First-principles data

crystal	space group	theory	remark	result
Y2VO5	C2/c	r2SCAN+U	-	yttrium 4d occupation number per atom 1.1; occupied Y 4d band center relative to the valence band maximum -4.74 eV; vanadium 3d occupation number per atom 3.0; occupied V 3d band center relative to the valence band maximum -4.35 eV; oxygen 2p occupation number per atom 4.9; occupied O 2p band center relative to the valence band maximum -4.34 eV
SrZnAl3	Cmcm	DFT-r2SCAN	-	average Bader charge of Sr 1.32 e; average Bader charge of Zn -1.42 e; average Bader charge of Al 0.03 e
C8H6N2O	P21/c, monoclinic	r2SCAN+rVV10 shifted to the HSE06 gap	-	energy at which direct absorption first reaches 1 per micrometre 4.24 eV; calculated blueshift of the absorption onset from the bandgap 0.27 eV; energy at which direct absorption first reaches 10 per micrometre 4.26 eV; α_dir(589 nm) 0.00 per μm; ideal solar cell efficiency η (thickness L = 0.5 μm, direct absorption) 0.0 %
C8H18Br4Si2	P-1, triclinic	r2SCAN+rVV10	-	shear elastic modulus 4.5 GPa; Young modulus 11.8 GPa; Poisson ratio (ν) 0.30; density ρ 2.11 g/cm³; bulk modulus −V(∂P/∂V) 9.7 GPa; Ranganathan–Ostoja-Starzewski anisotropy index 0.61
Mg14ZnCoO16	P4/mmm, tetragonal	r2SCAN+U	-	ΔHf -2.85 eV per atom
Ca2MgRh2Sn3	Cm	DFT-r2SCAN	-	interband ε2 at 3 eV 11; interband ε2 at 5 eV 7.1
Ta4GaGeC2	P-6m2, hexagonal	DFT-r2SCAN	metallic, and in good metals electrons carry most of the heat	Wiedemann–Franz electronic thermal conductivity at 300 K 32 W/m·K; B/G ratio 2.09; longitudinal speed of sound 5.19 km s⁻¹; vt 2.81 km s⁻¹; vm 3.13 km s⁻¹; Debye temperature 386 K; amorphous limit of the lattice thermal conductivity 1.0 W/m·K
Cs3Re2SF10	I4/mmm, tetragonal	DFT-r2SCAN	-	density of states at the Fermi level with spin-orbit coupling 0.65 per eV per atom
Ba4Ga6O12S	I-43m, cubic	DFT-r2SCAN	-	barium 5p occupation number per atom 5.9; occupied Ba 5p band center relative to the valence band maximum -11.13 eV; gallium 4s occupation number per atom 0.5; occupied Ga 4s band center relative to the valence band maximum -6.16 eV; gallium 4p occupation number per atom 0.8; occupied Ga 4p band center relative to the valence band maximum -3.62 eV
K3NpZr2Te6	P-1, triclinic	r2SCAN+rVV10	-	shortest Zr–Te bond length 2.92 Å; shortest Np–Te bond length 3.11 Å; shortest K–Te bond length 3.39 Å
Hg2CdF8	P-1, triclinic	r2SCAN+rVV10	-	density-of-states mass md* for holes 9.8 m_0; Nv at 300 K 7.7e+20 cm^-3; energy separation to the next valence band of the same spin 0.08 eV
Ba3Zn2Ga3	Cmcm, orthorhombic	DFT-r2SCAN	-	wavelength of the reflectance dip 550 nm; R_min at the reflectivity dip 46 %
TaNb2W	P4/mmm, tetragonal	DFT-r2SCAN	-	Drude plasma frequency 8.25 eV; √⟨v_F²⟩ 6.49 ×10⁵ m/s; ρ·λ 5.03 ×10⁻¹⁶ Ω m²; minimum plasma frequency 8.14 eV; maximum plasma frequency 8.48 eV; resistivity × MFP along the best axis 4.83 ×10⁻¹⁶ Ω m²
La2Pd4Ge3P	P-4m2	DFT-r2SCAN	-	second-order elastic constant C11 160 GPa; second-order elastic constant C12 82.7 GPa; second-order elastic constant C13 102 GPa; second-order elastic constant C33 163 GPa; second-order elastic constant C44 40.5 GPa; second-order elastic constant C66 29.8 GPa
La2Cu4ZnGe3	P-4m2	DFT-r2SCAN	-	shear elastic modulus 53.6 GPa; Young modulus 137 GPa; Poisson ratio (ν) 0.27; density ρ 7.53 g/cm³; bulk modulus −V(∂P/∂V) 100 GPa; Ranganathan–Ostoja-Starzewski anisotropy index 0.46
TaPd6Ag	P4/mmm, tetragonal	DFT-r2SCAN	-	electronic density of states at the Fermi level N(EF) 0.58 per eV per atom
Gd4Si3S12	P21/c	DFT-r2SCAN	-	shortest Si–S bond length 2.07 Å; shortest Gd–S bond length 2.73 Å
Pd6Au5S	Immm, orthorhombic	DFT-r2SCAN	-	mean imaginary part of the interband dielectric function from 800 to 2500 nm 46
SrNb3Se6	P63/mcm	r2SCAN+rVV10	-	interband ε2 at 0.5 eV 0.04; interband ε2 at 0.75 eV 0.00; interband ε2 at 1 eV 0.00; interband ε2 at 1.25 eV 0.02; interband ε2 at 1.5 eV 0.22; interband ε2 at 2 eV 5.8
LaNiZnAl	R3m, rhombohedral	DFT-r2SCAN	-	principal EFG component Vzz at the Al site 2.95 ×10²¹ V/m²; electric field gradient asymmetry η at the aluminum nucleus 0.00; magnitude of e²qQ/h at the Al site 10.5 MHz; maximum aluminum nuclear quadrupole resonance (NQR) frequency 3.14 MHz
CrRuIr4	C2/m, monoclinic	DFT-r2SCAN	-	magnitude of e²qQ/h at the Ru site 36.6 MHz; maximum ruthenium nuclear quadrupole resonance (NQR) frequency 11.0 MHz
Y4Sb3Te	Pmmm, orthorhombic	r2SCAN+rVV10	-	real part of the dielectric function at 633 nm 9.8; ε″(633 nm) 7.8
Hf3TeCl7	Cm, monoclinic	DFT-HSE06	-	maximum absolute local magnetic moment on Hf (atomic-sphere integration) 0.22 μB
Cu3NiSe4	I-42m	DFT-r2SCAN	-	(ρλ)_max (worst transport axis) 24.0 ×10⁻¹⁶ Ω m²
ZnSiP	Cm, monoclinic	r2SCAN+rVV10	-	small-sphere absorption in water over the 400–700 nm range 2.7 μm²/μm³; small-sphere absorption in water over the 700–1350 nm range 0.50 μm²/μm³
WCrB2	Amm2, orthorhombic	DFT-r2SCAN	-	calculated E_gap 0.00 eV
Ra2CdRuO6	Fm-3m, cubic	DFT-r2SCAN	-	magnitude of the spin contribution to the ruthenium magnetic moment in the presence of SOC 1.06 μB
RhTiRuO6	P-31c, trigonal	DFT-r2SCAN	-	magnetization M 0.00 μB/atom
perovskite potassium tantalum oxide	-	r2SCAN shifted to the HSE06 gap	-	energy at which direct absorption first reaches 10 per micrometre 4.44 eV; α_dir(589 nm) 0.00 per μm; ideal solar cell efficiency η (thickness L = 0.5 μm, direct absorption) 0.0 %
CuHg(SeO3)2	P21/c, monoclinic	r2SCAN+U	-	copper 3d occupation number per atom 9.2; occupied Cu 3d band center relative to the valence band maximum -3.17 eV; mercury 5d occupation number per atom 9.9; occupied Hg 5d band center relative to the valence band maximum -4.72 eV; selenium 4p occupation number per atom 2.1; occupied Se 4p band center relative to the valence band maximum -4.77 eV
NaLi2IBr2	Cmc21, orthorhombic	r2SCAN+rVV10 shifted to the HSE06 gap	-	real part of the refractive index for E ∥ a at 589 nm 1.73; b-axis refractive index at 589 nm 1.72; index of refraction for c-polarized light (589 nm) 1.73
Sr3Sn2VO9	C2/m, monoclinic	r2SCAN+U	-	magnetization M 0.00 μB/atom